Calculated properties

Crystal	Space group	Method	Remark	Energy relative to the composition-weighted average of WMoGe₂Si₂ and TaMoGe₂Si₂ in their Amm2 forms [meV/atom]
TaWMo₂Ge₄Si₄	Imm2	DFT-PBE	doubtful	4.931